{"formula": "KFe(HPO3)2", "sg": "P63mc", "xc": "r²SCAN+U", "splitting between the top valence band and the next same-spin band [eV]": 0.00}
{"formula": "Li2MgMnF6 (lithium magnesium manganese fluoride)", "sg": "R3", "xc": "r²SCAN+U shifted to the HSE06 gap", "absorption threshold for vertical transitions at α = 1 μm⁻¹ [eV]": 7.40, "computed onset–gap separation (E_onset − E_gap) [eV]": 1.44, "absorption threshold for vertical transitions at α = 10 μm⁻¹ [eV]": 9.57, "linear absorption coefficient (direct transitions, 589 nm) [per μm]": 0.00, "limiting efficiency of a 0.5-micrometre-thick solar cell based on the direct absorption spectrum [%]": 0.0}
{"formula": "Ba2Cu2TeSF2", "sg": "P4mm", "xc": "r²SCAN", "me* in the ab plane [m_e]": 0.32, "electron mass parallel to the c-axis [m_e]": 1.5}
{"formula": "Ti2WGa", "sg": "P4/mmm", "xc": "r²SCAN", "real part ε1 of the complex permittivity for 633 nm light": 6.1, "imaginary part of the dielectric function at 633 nm": 25}